Q: What does ωB97M-V/SMD//B3LYP-D4 give for TS1 for Ga-N cleavage of GaF2(H2O)-NHGa(OH)2(H2O) (GaN cluster model) by HF + H3O⁺ in aqueous solution (3 further explicit waters, etchant at 1 mol/L, its parts already together, a path on which the metal first binds the new group; at this point: Ga-F forms and H transfer)?
A: The WBI(Ga–N_leaving) is 0.56, the partial charge on the central Ga from IAO population analysis is 1.41 e, the leaving N atom charge (IAO) is -0.94 e and the WBI of the forming Ga–F bond is 0.12.